Computed values

SrWO4 (space group I41/a), at 6 GPa by PBE => directionally averaged hole effective mass (harmonic mean) 2.388 m_0
K3TiF7 (space group P4/mbm) by r2SCAN (remark: doubtful) => directionally averaged hole effective mass (harmonic mean) 8.040 m_0